First-principles data

PBEsol on HSE06 geometries predicts that the F-C pair (F$_{\mathrm{i}}$–C$_{\mathrm{Si}}$) in Si (charge 0, spin 1/2, about Cs symmetry, nucleus: Si with 4 Si at 2.35 to 2.41 Å, 4.17 Å from the atom with the most spin, mean of 2 alike) (remark: this charge is never the stable one; probably depends on the cell's size; the isotropic part lacks core polarization) has an A$_{iso}$(²⁹Si) of -31.5 MHz and an anisotropic ²⁹Si hyperfine constant b (A∥ = a + 2b) of -0.20 MHz.